Computed values

Crystal & Symmetry & Functional & Result \\
\hline
BaAl2Te4 & Cccm & r2SCAN+rVV10 & theoretical min. direct gap (incl. SOC) 1.95 eV \\
Ti3Mo2Zn & Cmmm & r2SCAN & mean imaginary part of the interband dielectric function from 800 to 2500 nm 47 \\